Computed values

[r²SCAN] orthorhombic GdAu (Cmcm, No. 63): shear elastic modulus = 24 GPa, E = 65 GPa
[r²SCAN] tetragonal Pd5CdP (P4/mmm, No. 123): formation energy per atom = -0.49 eV/atom
[r²SCAN] (10-10)-oriented D019 Fe3Ga surface: WF = 4.62 eV
[Boltzmann equation in the hybrid HSE06+D3] Ge3Te4 (R-3m) (remark: without scattering by electrons; metallic, and in good metals electrons carry most of the heat; the lattice part leaves out scattering by electrons, so may be too high): Wiedemann–Franz estimate of the electron thermal conductivity in r2SCAN at 300 K = 10.00 W/(m K), ratio of largest to smallest principal lattice thermal conductivity at 300 K from the phonon Boltzmann equation at the HSE06 level = 2.42, lattice thermal conductivity along the least conductive direction at 300 K (BTE, HSE06) = 1.37 W/(m K), orientation-averaged phonon thermal conductivity at 300 K calculated with the HSE06 hybrid functional = 2.7 W/(m K)
[r2SCAN+rVV10] AgMg2GaS4 (Pmn21), (110) surface: surface energy = 0.60 J/m^2
[r2SCAN+U fit to orders] double perovskite Ba2NiMoO6, transition: Néel: mean-field Néel temperature T_N from energy mapping = 51 K, Curie-Weiss temperature from energy mapping = -60 K, spin-wave bandwidth from exchange constants fitted to magnetic orderings = 14 meV, spin-wave velocity vsw from exchange constants fitted to different magnetic orders = 10.1 km s⁻¹
[phonons at Γ and the response to a field (r2SCAN)] monoclinic Lu2WO6 (P2/c, No. 13): static dielectric constant used in AMSET = 20.6, polar phonon effective energy ħω_eff = 64 meV
[r2SCAN+U] Sc3VO6 (R-3) (remark: the magnetic order is undecided): largest atomic magnetic moment = 1.55 Bohr magnetons, saturation magnetization = 0.20 T, ferromagnetic stabilization energy relative to the lowest competing magnetic order = 0.0 meV per magnetic atom